DFT results

r²SCAN gives an O atom (bonded to 3 In; 2.46 Å from the defect) at an O vacancy (charge 0; the missing O was bonded to 4 In; nearest metals In at 2.0 Å, In at 2.1 Å, In at 2.3 Å, In at 2.4 Å and In at 3.5 Å) in amorphous In-Zn-O with In:Zn = 5:1 (remark: such values missed their lab check; a learned potential made the glass; it may ionize in a larger cell) a ¹⁷O C_Q of 5.10 MHz and an EFG asymmetry parameter η of 0.63.

PBEsol gives O atoms dispersed at random in the lattice interstices of PtSi [#62] (c = 12.0/100 per lattice site) (remark: the perfect host distorts too; the lattice partly rebuilt itself on relaxing; a cell changed shape, which a film might not allow; not fully relaxed) a typical nearest-neighbor distance d(O–O) of 3.63 Å, a typical nearest-neighbor distance from O to Pt of 2.32 Å, a typical nearest-neighbor distance from O to Si of 1.68 Å, a typical nearest-neighbor distance d(Pt–Pt) of 2.79 Å, a typical nearest-neighbor distance from Pt to Si of 2.37 Å and a typical nearest-neighbor distance d(Si–Si) of 2.81 Å.